Computed values

## Pd3Cu2O8 [Imm2]
r2SCAN results
remark: doubtful: the cell and its end members may not have kept one structure
ΔH_mix relative to Cu5O8 (F-43m) and Pd5O8 (F-43m): -35.88 meV per atom